Computed values

With r2SCAN+D3(BJ), we obtain for neutral N in an interstitial position in WGeAs in C2/m, monoclinic (36-atom supercell, elemental reference states) a formation energy E_f of 1.52 eV.

With DFT-PBEsol, we obtain for a neutral Pd-site vacancy in GaPd2Sc2 in Immm, orthorhombic (30-atom supercell, elemental reference states) a formation energy E_f of 2.18 eV.

Calculations on a neutral Ni-on-Zn antisite in RhNiZn2 in P4/mmm (32-atom cell, from the pure elements) with DFT-r2SCAN yield a formation energy E_f of 1.13 eV.

Calculations on a neutral Sc-on-Sn antisite defect in SnScY in P4/nmm, tetragonal (24-atom supercell, elemental reference states) with PET-OMat-S (machine-learned potential) yield a formation energy E_f of 3.16 eV.

With DFT-r2SCAN, we obtain for a neutral Zr-site vacancy in In3Zr in I4/mmm, tetragonal (36-atom cell, In-rich growth conditions) a formation energy E_f of 0.39 eV.

Calculations on a neutral B-on-Fe antisite in calcite-type FeBO3 in R-3c (40-atom cell, from the pure elements) with DFT (LDA) (remark: doubtful: it includes the strain energy of another functional's geometry) yield a formation energy E_f of -0.01 eV.

Calculations on a neutral C-on-Ni antisite defect in NiCN2 in Cmcm, orthorhombic (32-atom supercell, elemental reference states) with DFT-PBEsol yield a formation energy E_f of 2.38 eV.

With DFT-HSE06, we obtain for a neutral Ga-on-Sb antisite (site 3 of 6) in Ga5AlSb6 in Pm (24-atom cell, from the pure elements) (remark: doubtful: it includes the strain energy of another functional's geometry) a formation energy E_f of 1.94 eV.